Relaxed structures from a DFT study of interstitial O near the interface of HfO2 on Si(001)

They can include metastable forms and reference structures, such as a clean host or a free molecule. Learned potentials proposed many of the starting structures, and made any amorphous part.

A periodic cell (H4Hf39O91Si104, charge -2), relaxed in r2SCAN:
238
Lattice="10.8885 0 0 0 10.8885 0 -0.3885 -0.5417 31.6355" pbc="T T T"
O 1.629 9.625 0.243
O 1.235 4.186 0.279
Si 7.641 8.365 0.414
Si 5.439 10.756 0.479
Si 2.351 3.002 0.602
Si 5.849 4.964 0.75
Si -0.002 5.193 0.652
Si 2.508 8.314 0.683
Si 7.521 3.219 0.768
Si 9.396 9.483 1.618
Si 1.121 1.28 1.693
Si 6.61 1.384 1.877
Si 3.986 4.081 1.909
Si 1.189 6.811 1.895
Si 6.696 6.797 1.917
Si 4.002 9.565 1.942
Si 9.364 4.052 1.992
Si 8.128 0.024 3.072
Si 2.562 0.113 3.159
Si 10.833 2.661 3.196
Si 2.627 5.488 3.226
Si 10.691 8.199 3.165
Si 5.26 2.691 3.299
Si 8.089 5.512 3.312
Si 5.344 8.171 3.264
Si 9.422 1.356 4.543
Si 1.214 9.573 4.5
Si 6.762 9.569 4.516
Si 3.917 1.339 4.634
Si 1.236 4.105 4.553
Si 6.666 4.098 4.585
Si 3.943 6.838 4.612
Si 9.44 6.863 4.641
Si 5.359 0 5.909
Si 10.746 -0.006 5.919
Si 2.574 2.746 5.944
Si 8.046 2.715 5.909
Si 10.805 5.473 5.945
Si 2.552 8.207 5.912
Si 8.048 8.213 5.946
Si 5.3 5.452 5.952
Si 1.207 1.372 7.276
Si 6.686 1.364 7.299
Si 3.939 4.09 7.32
Si 9.41 4.093 7.258
Si 1.24 6.832 7.326
Si 6.675 6.835 7.278
Si 3.962 9.536 7.254
Si 9.401 9.545 7.325
Si 2.592 0.01 8.603
Si 10.746 2.733 8.639
Si 8.046 5.459 8.605
Si 5.29 8.166 8.636
Si 8.028 0.005 8.684
Si 5.31 2.717 8.662
Si 2.588 5.453 8.689
Si 10.746 8.173 8.682
Si 3.915 1.35 10.006
Si 9.398 1.384 10.014
Si 1.207 4.073 10.033
Si 6.69 4.114 9.974
Si 3.967 6.808 10.036
Si 9.381 6.785 10.022
Si 1.251 9.545 9.989
Si 6.631 9.518 10.02
Si -0.101 0.024 11.341
Si 8.041 2.774 11.343
Si 5.248 -0.014 11.378
Si 2.564 2.698 11.394
Si 5.33 5.421 11.377
Si 10.74 5.431 11.404
Si 7.966 8.11 11.362
Si 2.586 8.177 11.362
Si 6.602 1.448 12.622
Si 9.377 9.518 12.583
Si 3.957 4.055 12.724
Si 1.259 6.793 12.72
Si 1.213 1.349 12.801
Si 9.382 4.079 12.795
Si 6.643 6.749 12.81
Si 3.901 9.505 12.789
Si 8 0.06 13.807
Si 10.701 8.162 13.958
Si 5.284 2.708 14.131
Si 2.656 5.43 14.093
Si 5.229 8.098 14.142
Si 2.554 -0.018 14.193
Si -0.118 2.743 14.172
Si 8.008 5.381 14.209
Si 6.692 9.607 15.148
Si 9.248 1.332 15.305
Si 9.48 6.777 15.414
Si 1.128 9.431 15.432
Si 1.318 4.107 15.514
Si 3.972 1.314 15.56
Si 6.603 4.03 15.61
Si 3.929 6.736 15.639
Si 8.106 8.34 16.43
Si 10.325 10.602 16.556
Si 5.551 -0.015 16.747
Si 0.343 5.872 16.729
Si 1.988 7.628 16.662
Si 7.684 2.295 16.794
Si 2.904 2.96 16.885
Si 5.136 5.202 17.1
O 9.178 9.482 17.189
O 6.637 1.108 17.323
O 6.964 7.641 17.31
O 4.018 4.021 17.549
O 4.99 9.881 17.942
O 10.575 0.423 18.018
H 8.379 2.837 17.987
H 2.17 8.065 18.063
O -0.016 5.413 18.234
O 2.325 2.305 18.263
O 5.722 5.75 18.527
Hf 5.959 7.981 19.032
Hf 9.216 10.215 19.302
O 7.706 8.962 19.384
Hf 0.985 1.386 19.463
O 1.654 10.277 19.524
O 3.889 7.859 19.566
Hf 3.656 9.976 19.695
O 10.559 2.824 19.772
O 8.558 6.125 19.827
O 8.067 0.879 19.861
O 4.323 1.035 19.907
O 5.962 2.996 20.021
Hf 10.095 4.84 19.975
Hf 3.934 3.14 20.243
O 10.098 8.721 20.292
Hf 6.813 4.932 20.446
O 2.462 4.525 20.485
O 5.474 9.688 20.594
O 8.491 3.756 20.665
O 6.504 7.107 20.733
O 10.467 0.358 20.765
Hf 6.233 0.845 20.766
O 2.075 1.942 21.066
O 4.795 5.032 21.051
Hf 3.314 6.587 21.141
Hf 8.367 7.834 21.168
Hf 9.191 1.98 21.385
O 0.33 5.261 21.541
Hf 0.844 9.555 21.473
O 1.506 7.62 21.58
O 2.943 10.035 21.616
O 7.603 9.883 21.858
O 7.287 1.901 22.163
O 4.038 2.844 22.256
Hf 1.635 3.786 22.295
O 4.407 7.638 22.313
O 9.118 6.335 22.399
O 6.881 4.949 22.479
O 5.211 0.423 22.626
O -0.247 2.805 22.552
Hf 3.158 0.823 22.767
O 10.173 8.72 22.841
Hf 5.677 9.089 22.758
O 3.015 5.399 22.939
Hf 0.139 6.739 23.015
O 1.065 -0.235 23.207
Hf 5.012 4.507 23.241
O 7.402 7.953 23.228
O 9.212 0.752 23.368
O 2.011 2.244 23.684
Hf 8.606 9.743 23.708
Hf 7.816 5.994 24.021
Hf 0.187 1.453 24.105
Hf 6.762 1.478 24.087
O 0.83 4.993 24.052
O 6.06 3.264 24.358
O 1.613 7.68 24.353
O 6.659 10.336 24.416
O 3.251 -0.276 24.497
O 5.69 5.988 24.506
O 4.931 8.585 24.729
O 9.894 6.615 24.823
Hf 2.592 5.922 24.964
O 3.657 4.176 25.118
O 8.511 4.396 25.193
Hf 1.623 9.509 25.328
O 5.081 1.357 25.547
O 0.227 2.799 25.58
O 7.976 1.498 25.729
O 8.875 9.587 25.669
O 0.663 0.326 25.769
Hf 10.471 4.734 25.781
O 7.606 7.026 25.828
Hf 4.764 10.279 25.88
Hf 5.629 7.256 26.105
Hf 4.301 2.936 26.503
O 1.369 5.58 26.534
O 3.617 6.788 26.491
Hf 9.377 7.736 26.568
O 0.328 8.618 26.747
Hf 7.729 3.275 26.839
O 3.064 9.449 26.768
O 5.863 4.162 26.903
O 6.185 9.195 27.005
Hf 7.979 -0.15 27.282
Hf 0.419 1.704 27.431
O 2.453 2.647 27.407
O 9.701 3.342 27.356
O 9.849 5.944 27.486
O 4.455 0.343 27.911
O 9.754 0.421 27.887
O 7.044 1.688 27.969
Hf 2.256 6.586 28.119
O 6.06 6.725 28.103
O 8.737 8.852 28.154
O 1.403 0.133 28.485
O 7.764 4.317 28.726
O 3.611 5.244 28.72
O 4.696 2.934 28.797
Hf -0.172 9.559 28.846
Hf 3.087 9.896 28.789
Hf 5.796 4.885 28.898
O 1.734 8.388 28.948
Hf 10.014 4.586 29.029
O 0.45 2.922 29.106
O 6.934 -0.434 29.168
Hf 2.416 3.566 29.23
O 1.123 5.31 29.192
Hf 6.436 8.469 29.175
Hf 5.603 1.139 29.277
O 4.48 8.561 29.307
O 10.265 8.271 30.348
O 10.477 -0.191 30.527
O 7.392 7.281 30.526
O 4.514 0.054 30.725
O 2.71 2.356 30.777
O 5.364 4.84 30.82
H 7.347 2.331 30.93
O 9.706 5.01 30.93
H 2.771 7.065 31.176
Si -0.348 9.409 31.512
O 6.168 9.075 31.631

A periodic cell (H4Hf39O91Si104), relaxed in r2SCAN:
238
Lattice="10.8885 0 0 0 10.8885 0 -0.3885 -0.5417 31.6355" pbc="T T T"
O 1.303 9.335 0.118
O 1.195 4.134 0.263
Si 7.68 8.365 0.413
Si 0.102 10.433 0.399
Si 2.415 3.064 0.528
Si 5.421 10.704 0.455
Si 10.874 5.175 0.644
Si 7.458 3.157 0.742
Si 5.839 4.946 0.721
Si 2.379 8.221 0.664
Si 1.226 1.289 1.634
Si 9.337 9.441 1.757
Si 6.565 1.326 1.876
Si 9.313 4.013 1.924
Si 3.983 4.084 1.927
Si 6.7 6.773 1.891
Si 3.937 9.489 1.854
Si 1.149 6.737 1.96
Si 2.552 0.003 3.148
Si 8.027 -0.036 3.143
Si 10.74 2.582 3.13
Si 5.282 8.109 3.216
Si 10.648 8.12 3.23
Si 5.227 2.646 3.293
Si 2.596 5.429 3.264
Si 8.057 5.454 3.295
Si 9.375 1.294 4.549
Si 1.199 3.999 4.52
Si 1.176 9.511 4.52
Si 6.663 9.496 4.531
Si 3.872 1.296 4.618
Si 6.638 4.05 4.58
Si 3.92 6.791 4.62
Si 9.387 6.778 4.666
Si 5.29 -0.058 5.917
Si 10.716 -0.051 5.927
Si 2.531 2.681 5.947
Si 8.017 2.675 5.909
Si 10.767 5.375 5.931
Si 2.532 8.156 5.921
Si 7.991 8.152 5.947
Si 5.277 5.405 5.953
Si 1.173 1.32 7.292
Si 6.646 1.315 7.284
Si 3.908 4.041 7.309
Si 9.377 4.035 7.274
Si 1.21 6.759 7.303
Si 6.64 6.782 7.294
Si 3.917 9.487 7.279
Si 9.359 9.491 7.312
Si 2.559 -0.034 8.622
Si 8.021 5.415 8.615
Si 5.263 8.124 8.647
Si 7.996 -0.038 8.672
Si 5.283 2.674 8.655
Si 10.72 2.687 8.652
Si 2.565 5.407 8.685
Si 10.718 8.116 8.659
Si 3.894 1.312 10.008
Si 9.367 1.339 10.015
Si 1.187 4.035 10.036
Si 6.665 4.071 9.975
Si 9.36 6.745 10.023
Si 3.941 6.765 10.039
Si 1.218 9.49 9.987
Si 6.608 9.481 10.021
Si -0.124 -0.018 11.338
Si 8.023 2.74 11.346
Si 5.233 -0.044 11.38
Si 2.55 2.667 11.395
Si 5.312 5.387 11.378
Si 10.727 5.401 11.405
Si 2.568 8.142 11.365
Si 7.952 8.079 11.361
Si 6.586 1.42 12.628
Si 9.359 9.487 12.586
Si 3.943 4.024 12.727
Si 1.246 6.763 12.726
Si 1.2 1.315 12.793
Si 9.37 4.051 12.794
Si 6.629 6.72 12.806
Si 3.888 9.477 12.789
Si 7.993 0.038 13.809
Si 10.695 8.143 13.958
Si 5.277 2.689 14.136
Si 2.652 5.407 14.095
Si 5.225 8.077 14.141
Si 2.549 -0.037 14.194
Si -0.12 2.719 14.168
Si 8.002 5.362 14.206
Si 6.687 9.587 15.152
Si 9.245 1.314 15.301
Si 9.473 6.761 15.409
Si 1.125 9.414 15.432
Si 1.316 4.086 15.516
Si 3.968 1.298 15.568
Si 6.6 4.018 15.61
Si 3.927 6.719 15.639
Si 8.118 8.337 16.433
Si 10.331 10.596 16.558
Si 0.343 5.863 16.713
Si 1.988 7.614 16.66
Si 5.56 -0.02 16.75
Si 7.689 2.287 16.788
Si 2.916 2.959 16.891
Si 5.146 5.2 17.106
O 9.182 9.482 17.2
O 6.646 1.1 17.329
O 6.984 7.643 17.328
O 4.034 4.015 17.573
O 10.586 0.428 18.019
H 8.391 2.83 17.978
O 5.01 9.886 17.964
H 2.167 8.041 18.066
O -0.017 5.421 18.224
O 2.35 2.325 18.288
O 5.731 5.759 18.534
Hf 5.971 8.004 19.026
Hf 9.221 10.24 19.304
O 7.707 8.993 19.401
Hf 0.987 1.408 19.459
O 1.67 10.304 19.541
O 3.907 7.898 19.574
Hf 3.676 10.01 19.703
O 10.563 2.849 19.772
O 8.567 6.161 19.839
O 8.072 0.907 19.881
O 4.33 1.07 19.919
O 5.968 3.023 20.029
Hf 10.104 4.87 19.962
Hf 3.934 3.174 20.198
O 10.107 8.754 20.3
Hf 6.82 4.966 20.44
O 2.475 4.566 20.475
O 5.483 9.739 20.627
O 8.493 3.787 20.651
O 6.508 7.138 20.743
O 10.477 0.389 20.777
Hf 6.237 0.905 20.777
O 2.081 1.979 21.064
O 4.808 5.07 21.051
Hf 3.34 6.631 21.132
Hf 8.372 7.866 21.165
Hf 9.193 2.02 21.369
O 0.34 5.301 21.529
Hf 0.859 9.596 21.47
O 1.522 7.663 21.578
O 2.955 10.081 21.634
O 7.623 9.912 21.882
O 7.299 1.954 22.19
O 4.048 2.886 22.233
Hf 1.653 3.828 22.268
O 4.414 7.683 22.334
O 9.134 6.371 22.41
O -0.231 2.839 22.536
O 6.894 4.947 22.495
O 5.235 0.48 22.654
Hf 3.188 0.874 22.757
O 10.189 8.763 22.849
Hf 5.692 9.132 22.758
O 3.032 5.448 22.921
Hf 0.156 6.795 22.986
O 1.089 -0.217 23.243
Hf 5.009 4.534 23.22
O 7.411 7.983 23.24
O 9.217 0.779 23.387
O 2.033 2.285 23.674
Hf 8.618 9.767 23.72
Hf 0.203 1.485 24.049
O 0.855 5.076 24.04
Hf 7.822 6.035 24.006
Hf 6.786 1.493 24.102
O 5.961 3.244 24.42
O 1.64 7.763 24.357
O 6.684 10.366 24.424
O 3.3 -0.219 24.524
O 5.726 6.008 24.51
O 9.932 6.695 24.833
O 4.974 8.604 24.767
Hf 2.621 6.012 24.927
O 3.656 4.255 25.066
O 8.524 4.45 25.199
Hf 1.672 9.588 25.316
O 0.2 2.905 25.472
O 5.156 1.334 25.644
Hf 10.491 4.853 25.737
O 8.871 9.648 25.718
O 0.722 0.441 25.786
O 8.019 1.534 25.766
O 7.656 7.068 25.837
Hf 4.781 10.274 25.934
Hf 5.683 7.267 26.107
Hf 4.379 3.012 26.387
O 1.4 5.66 26.514
O 3.673 6.802 26.487
Hf 9.413 7.806 26.579
Hf 7.773 3.318 26.832
O 0.339 8.749 26.755
O 3.081 9.441 26.8
O 5.924 4.224 26.883
O 6.261 9.214 27.057
Hf 8.036 -0.097 27.326
Hf 0.428 1.924 27.266
O 2.475 2.721 27.294
O 9.764 3.416 27.327
O 9.896 6.014 27.508
O 9.86 0.5 27.923
O 4.482 0.285 27.984
O 7.099 1.724 28.01
Hf 2.313 6.633 28.083
O 6.145 6.747 28.126
O 8.905 8.895 28.248
O 1.512 0.212 28.252
O 4.714 2.945 28.715
O 7.821 4.333 28.722
O 3.673 5.287 28.692
Hf -0.067 9.723 28.773
Hf 5.843 4.902 28.875
Hf 3.194 9.838 28.91
Hf 10.083 4.628 29.013
O 1.673 8.396 28.952
O 0.52 2.948 29.064
Hf 2.502 3.609 29.136
O 6.967 -0.413 29.186
O 1.189 5.337 29.162
Hf 6.481 8.486 29.195
Hf 5.634 1.171 29.277
O 4.497 8.449 29.339
O 1.554 0.052 29.732
O 7.554 7.35 30.521
O 9.986 10.097 30.56
O 4.512 -0.013 30.688
O 2.821 2.482 30.743
O 5.387 4.828 30.795
H 7.27 2.267 30.898
O 9.775 5.103 30.909
H 2.64 6.992 31.15
O 6.165 9.029 31.612

A periodic cell (H4Hf39O91Si104, charge +1, net moment 1 μB), relaxed in r2SCAN:
238
Lattice="10.8885 0 0 0 10.8885 0 -0.3885 -0.5417 31.6355" pbc="T T T"
O 6.557 9.633 0.015
O 1.444 9.47 0.201
Si 0.026 10.275 0.224
O 1.271 4.263 0.273
Si 7.65 8.405 0.406
Si 5.436 10.777 0.46
Si 2.501 3.221 0.592
Si 0.012 5.251 0.635
O 0.355 0.916 0.662
Si 5.916 5.005 0.714
Si 2.454 8.281 0.7
Si 7.533 3.217 0.757
Si 9.344 9.435 1.739
Si 1.337 1.566 1.815
Si 6.598 1.397 1.876
Si 6.718 6.834 1.912
Si 3.985 9.56 1.891
Si 9.365 4.093 1.956
Si 4.071 4.213 1.965
Si 1.174 6.811 1.962
Si 8.079 0.031 3.122
Si 2.578 0.057 3.179
Si 5.324 8.182 3.246
Si 10.668 8.173 3.242
Si 5.263 2.712 3.305
Si 10.778 2.749 3.268
Si 2.631 5.526 3.284
Si 8.087 5.528 3.309
Si 1.19 9.568 4.537
Si 6.717 9.573 4.538
Si 3.901 1.368 4.632
Si 9.403 1.358 4.566
Si 1.255 4.129 4.604
Si 6.672 4.113 4.593
Si 3.954 6.871 4.646
Si 9.412 6.846 4.69
Si 5.321 0.008 5.925
Si 10.734 0.01 5.947
Si 8.035 2.732 5.931
Si 2.547 8.222 5.945
Si 2.568 2.748 5.98
Si 5.303 5.465 5.968
Si 10.789 5.471 5.985
Si 8.016 8.22 5.967
Si 1.202 1.373 7.302
Si 6.669 1.369 7.3
Si 3.945 4.097 7.331
Si 9.405 4.087 7.288
Si 1.24 6.833 7.343
Si 6.667 6.837 7.304
Si 3.948 9.546 7.285
Si 9.386 9.546 7.332
Si 2.58 0.015 8.636
Si 8.04 5.463 8.63
Si 8.012 0.01 8.691
Si 5.306 2.723 8.679
Si 10.741 2.734 8.667
Si 2.586 5.456 8.707
Si 5.28 8.171 8.658
Si 10.736 8.176 8.693
Si 3.916 1.353 10.018
Si 9.39 1.38 10.023
Si 1.211 4.072 10.046
Si 6.689 4.113 9.987
Si 3.965 6.807 10.049
Si 9.383 6.785 10.035
Si 1.243 9.539 10.003
Si 6.629 9.518 10.03
Si -0.11 0.02 11.355
Si 5.245 -0.015 11.393
Si 2.564 2.7 11.414
Si 8.039 2.774 11.36
Si 5.327 5.422 11.393
Si 10.742 5.432 11.42
Si 7.964 8.111 11.377
Si 2.582 8.174 11.378
Si 6.601 1.445 12.627
Si 9.38 9.51 12.592
Si 3.963 4.051 12.733
Si 1.267 6.783 12.73
Si 1.213 1.343 12.804
Si 9.387 4.076 12.801
Si 6.647 6.745 12.817
Si 3.901 9.502 12.794
Si 8.004 0.058 13.822
Si 10.705 8.156 13.968
Si 5.29 2.705 14.145
Si 2.663 5.425 14.112
Si 2.555 -0.022 14.202
Si -0.116 2.738 14.182
Si 8.009 5.377 14.22
Si 5.228 8.093 14.152
Si 6.685 9.606 15.144
Si 9.248 1.335 15.312
Si 9.482 6.77 15.412
Si 1.135 9.424 15.434
Si 1.319 4.099 15.517
Si 3.974 1.311 15.558
Si 6.611 4.024 15.616
Si 3.935 6.736 15.65
Si 8.105 8.339 16.435
Si 10.328 10.599 16.552
Si 0.349 5.871 16.732
Si 1.994 7.629 16.672
Si 5.555 -0.018 16.757
Si 7.688 2.293 16.812
Si 2.912 2.958 16.898
Si 5.147 5.199 17.104
O 9.176 9.481 17.177
O 6.638 1.104 17.328
O 6.957 7.636 17.297
O 4.03 4.018 17.555
O 4.991 9.876 17.942
O 10.581 0.415 18.012
H 8.381 2.834 18.005
H 2.168 8.065 18.073
O -0.003 5.397 18.229
O 2.359 2.3 18.284
O 5.74 5.741 18.528
Hf 5.968 7.965 19.036
Hf 9.224 10.202 19.292
O 7.716 8.947 19.375
Hf 0.991 1.365 19.455
O 1.658 10.257 19.511
O 3.898 7.843 19.552
Hf 3.657 9.954 19.685
O 10.569 2.805 19.772
O 8.561 6.111 19.802
O 8.08 0.867 19.856
O 4.322 1.013 19.92
O 5.968 2.976 19.991
Hf 10.098 4.822 19.96
Hf 3.941 3.123 20.196
O 10.117 8.7 20.257
Hf 6.82 4.914 20.423
O 2.471 4.503 20.467
O 8.495 3.738 20.648
O 5.477 9.67 20.589
Hf 6.243 0.836 20.749
O 6.515 7.095 20.739
O 10.48 0.338 20.768
O 4.804 5.013 21.029
O 2.08 1.917 21.061
Hf 3.32 6.562 21.112
Hf 8.392 7.81 21.145
Hf 9.199 1.969 21.371
O 0.343 5.227 21.524
Hf 0.842 9.525 21.451
O 1.507 7.595 21.55
O 2.929 10.027 21.612
O 7.611 9.861 21.845
O 7.292 1.897 22.151
O 4.05 2.823 22.226
Hf 1.649 3.756 22.269
O 4.399 7.623 22.299
O 9.122 6.287 22.367
O 6.885 4.896 22.466
O 5.238 0.41 22.617
O -0.231 2.775 22.552
Hf 3.2 0.823 22.717
Hf 5.692 9.053 22.724
O 10.149 8.671 22.789
O 3.026 5.378 22.91
Hf 0.144 6.709 22.973
Hf 5.011 4.475 23.208
O 7.414 7.922 23.218
O 1.036 -0.33 23.264
O 9.212 0.735 23.361
O 2.027 2.195 23.664
Hf 8.612 9.72 23.676
O 0.85 4.979 24.031
Hf 7.817 5.959 23.977
Hf 0.2 1.42 24.081
Hf 6.776 1.451 24.063
O 1.616 7.668 24.319
O 6.024 3.223 24.38
O 6.671 10.313 24.41
O 3.283 -0.305 24.458
O 5.692 5.959 24.478
O 4.949 8.552 24.717
O 9.905 6.59 24.789
Hf 2.605 5.925 24.917
O 3.652 4.17 25.078
O 8.532 4.369 25.172
Hf 1.653 9.527 25.217
O 5.102 1.31 25.541
O 0.241 2.794 25.536
O 8.89 9.569 25.647
O 7.995 1.474 25.722
Hf 10.494 4.734 25.735
O 0.721 0.333 25.798
O 7.613 6.978 25.807
Hf 4.782 10.243 25.854
Hf 5.641 7.218 26.069
Hf 4.348 2.936 26.42
O 1.388 5.577 26.504
O 3.634 6.775 26.464
Hf 9.362 7.697 26.513
O 0.333 8.605 26.706
Hf 7.763 3.256 26.806
O 3.053 9.438 26.751
O 5.902 4.156 26.873
O 6.217 9.176 26.994
Hf 7.989 -0.17 27.246
O 9.744 3.321 27.338
Hf 0.453 1.771 27.368
O 2.477 2.638 27.354
O 9.872 5.93 27.47
O 9.8 0.421 27.846
O 4.466 0.312 27.902
O 7.075 1.676 27.958
Hf 2.274 6.588 28.067
O 6.091 6.713 28.093
O 8.79 8.815 28.114
O 1.399 0.145 28.578
Hf -0.071 9.613 28.56
O 7.802 4.301 28.711
O 3.638 5.257 28.684
O 4.713 2.929 28.752
Hf 3.125 9.865 28.753
Hf 5.828 4.866 28.855
Hf 10.04 4.574 28.999
O 1.681 8.382 28.951
O 6.949 -0.448 29.138
O 0.494 2.919 29.099
Hf 6.463 8.463 29.134
Hf 5.62 1.135 29.238
Hf 2.469 3.584 29.16
O 1.153 5.311 29.152
O 4.49 8.542 29.302
O 10.012 9.683 30.355
O 7.5 7.365 30.524
O 4.521 0.064 30.706
O 2.812 2.47 30.781
O 5.403 4.865 30.791
H 7.377 2.326 30.927
O 9.767 5.109 30.9
H 2.703 7.04 31.185

A periodic cell (H4Hf39O91Si104), relaxed in r2SCAN:
238
Lattice="10.8885 0 0 0 10.8885 0 -0.3885 -0.5417 31.6355" pbc="T T T"
O 6.598 9.686 0.114
O 1.222 4.183 0.318
Si 7.624 8.396 0.427
Si 2.429 3.119 0.529
O 1.458 9.819 0.543
Si -0.001 5.236 0.637
Si 5.53 10.862 0.557
Si 5.885 4.943 0.716
Si 2.422 8.481 0.734
Si 7.551 3.204 0.781
Si 9.354 9.479 1.677
Si 1.196 6.848 1.886
Si 6.701 6.787 1.908
Si 4.063 9.59 1.934
Si 6.666 1.427 1.987
Si 1.49 1.516 1.98
Si 4.022 4.11 1.969
Si 9.368 4.088 1.976
Si 8.125 0.013 3.152
Si 10.749 2.669 3.242
Si 2.619 5.519 3.231
Si 10.679 8.191 3.184
Si 2.675 0.008 3.296
Si 8.088 5.515 3.326
Si 5.349 8.15 3.265
Si 5.278 2.712 3.361
Si 9.418 1.319 4.62
Si 1.281 4.096 4.566
Si 6.68 4.121 4.631
Si 3.954 6.838 4.636
Si 1.189 9.539 4.558
Si 6.748 9.543 4.552
Si 3.96 1.375 4.724
Si 9.435 6.856 4.662
Si 8.044 2.716 5.948
Si 10.79 5.442 5.95
Si 2.56 8.187 5.945
Si 5.366 -0.03 5.963
Si 10.764 -0.013 5.982
Si 2.574 2.746 6.001
Si 5.304 5.46 5.988
Si 8.046 8.2 5.978
Si 1.214 1.368 7.328
Si 6.689 1.356 7.333
Si 9.412 4.081 7.292
Si 1.245 6.8 7.335
Si 6.677 6.833 7.316
Si 3.956 9.521 7.296
Si 3.951 4.095 7.358
Si 9.398 9.529 7.356
Si 2.598 0.001 8.642
Si 8.048 5.452 8.632
Si 8.03 -0.005 8.712
Si 5.313 2.707 8.69
Si 10.747 2.728 8.675
Si 2.589 5.445 8.719
Si 10.748 8.147 8.693
Si 5.291 8.159 8.671
Si 3.921 1.342 10.035
Si 9.397 1.376 10.04
Si 6.695 4.105 9.996
Si 9.383 6.774 10.046
Si 1.251 9.524 10.004
Si 6.631 9.512 10.047
Si 1.21 4.067 10.062
Si 3.969 6.801 10.063
Si -0.102 0.007 11.352
Si 5.251 -0.021 11.403
Si 2.568 2.691 11.415
Si 8.043 2.767 11.365
Si 5.332 5.411 11.395
Si 10.742 5.424 11.426
Si 7.968 8.101 11.381
Si 2.588 8.168 11.384
Si 6.602 1.444 12.64
Si 9.377 9.51 12.597
Si 3.961 4.048 12.74
Si 1.261 6.786 12.738
Si 1.214 1.336 12.809
Si 9.384 4.072 12.811
Si 6.644 6.739 12.825
Si 3.902 9.498 12.806
Si 8.002 0.055 13.815
Si 10.702 8.156 13.968
Si 5.287 2.703 14.145
Si 2.661 5.424 14.105
Si 2.555 -0.024 14.204
Si -0.115 2.732 14.18
Si 8.008 5.373 14.221
Si 5.23 8.09 14.153
Si 6.693 9.601 15.151
Si 9.246 1.328 15.31
Si 9.479 6.771 15.417
Si 1.131 9.424 15.438
Si 1.321 4.098 15.517
Si 3.972 1.31 15.568
Si 6.606 4.024 15.621
Si 3.931 6.732 15.65
Si 8.106 8.334 16.431
Si 10.326 10.596 16.551
Si 5.552 -0.019 16.747
Si 0.344 5.867 16.721
Si 1.988 7.622 16.666
Si 7.685 2.288 16.804
Si 2.908 2.958 16.891
Si 5.14 5.199 17.104
O 9.179 9.477 17.183
O 6.636 1.101 17.328
O 6.959 7.636 17.304
O 4.023 4.017 17.561
O 4.985 9.875 17.937
O 10.572 0.423 18.009
H 8.384 2.828 17.994
H 2.156 8.056 18.069
O -0.016 5.404 18.222
O 2.34 2.308 18.277
O 5.728 5.749 18.528
Hf 5.957 7.98 19.026
Hf 9.214 10.209 19.289
O 7.705 8.959 19.376
Hf 0.979 1.376 19.45
O 3.884 7.853 19.549
O 1.645 10.267 19.508
Hf 3.646 9.966 19.678
O 8.065 0.874 19.849
O 10.556 2.817 19.764
O 8.551 6.127 19.81
O 4.308 1.026 19.902
O 5.953 2.989 19.991
Hf 10.086 4.835 19.952
Hf 3.925 3.135 20.196
O 10.102 8.712 20.266
Hf 6.806 4.931 20.423
O 2.455 4.517 20.463
O 8.48 3.751 20.633
O 5.466 9.684 20.578
Hf 6.225 0.853 20.739
O 6.501 7.115 20.738
O 10.465 0.351 20.763
O 4.79 5.025 21.027
O 2.068 1.934 21.055
Hf 3.302 6.573 21.108
Hf 8.377 7.824 21.15
Hf 9.183 1.982 21.359
O 0.324 5.247 21.518
Hf 0.832 9.54 21.452
O 1.493 7.609 21.556
O 2.922 10.04 21.605
O 7.598 9.871 21.848
O 7.277 1.914 22.135
O 4.042 2.834 22.225
Hf 1.628 3.771 22.264
O 4.386 7.631 22.288
O 9.106 6.31 22.382
O -0.254 2.793 22.54
O 6.875 4.931 22.461
O 5.224 0.419 22.605
Hf 3.181 0.834 22.724
Hf 5.677 9.063 22.708
O 10.14 8.694 22.803
O 3.01 5.386 22.908
Hf 0.125 6.723 22.982
O 1.023 -0.304 23.244
Hf 5.007 4.489 23.206
O 7.4 7.943 23.227
O 9.181 0.752 23.364
O 2.005 2.218 23.659
Hf 8.596 9.73 23.686
O 0.824 4.985 24.025
Hf 7.802 5.986 23.998
Hf 0.178 1.44 24.077
Hf 6.78 1.476 24.054
O 1.596 7.668 24.323
O 6.055 3.255 24.359
O 6.645 10.336 24.414
O 3.256 -0.283 24.454
O 5.681 5.974 24.48
O 4.941 8.558 24.692
O 9.889 6.615 24.806
Hf 2.588 5.919 24.914
O 3.65 4.17 25.07
O 8.51 4.388 25.17
Hf 1.606 9.525 25.228
O 5.089 1.344 25.501
O 0.2 2.793 25.546
O 7.981 1.495 25.724
Hf 10.466 4.735 25.739
O 8.86 9.582 25.658
O 0.678 0.34 25.77
O 7.6 6.998 25.838
Hf 4.798 10.265 25.801
Hf 5.621 7.236 26.072
Hf 4.317 2.931 26.428
O 1.368 5.549 26.493
O 3.607 6.77 26.46
Hf 9.379 7.738 26.545
O 0.324 8.638 26.731
O 3.07 9.407 26.674
Hf 7.729 3.281 26.804
O 5.861 4.175 26.874
O 6.174 9.178 26.992
Hf 7.993 -0.135 27.259
O 2.451 2.639 27.335
O 9.702 3.333 27.346
Hf 0.407 1.721 27.386
O 9.868 5.942 27.47
O 4.446 0.346 27.861
O 9.769 0.418 27.885
O 7.063 1.711 27.962
Hf 2.218 6.569 28.052
O 5.996 6.742 28.109
O 8.775 8.855 28.159
O 1.389 0.128 28.51
Hf 3.057 9.869 28.613
O 4.674 2.942 28.745
O 7.76 4.343 28.701
O 3.6 5.266 28.693
Hf -0.165 9.568 28.824
Hf 5.787 4.881 28.853
O 1.728 8.367 28.902
Hf 10.017 4.581 28.995
O 6.944 -0.425 29.128
O 0.474 2.917 29.085
Hf 2.442 3.575 29.131
Hf 6.419 8.495 29.126
Hf 5.597 1.14 29.225
O 1.126 5.295 29.168
O 4.502 8.729 29.407
O 10.365 8.232 30.375
O 7.381 7.355 30.536
O 10.389 -0.191 30.579
O 2.764 2.422 30.746
O 5.364 4.809 30.8
O 4.703 0.277 30.871
O 9.712 5.012 30.914
H 7.405 2.276 30.97
H 2.573 7.398 31.099
Si 10.44 9.386 31.507
